Computed values

RPBE on r2SCAN geometries predicts that Si_Ta substitutional defect in amorphous Cu50Ta50 (site average) (remark: the same calculation in r2SCAN missed its lab check; a learned potential made the glass; only 1 site gave a value; sites were chosen for an easy hop of the host's atom) has a ΔE_a vs Ta self-diffusion, vacancy hop (barrier difference − binding) of 0.18 eV.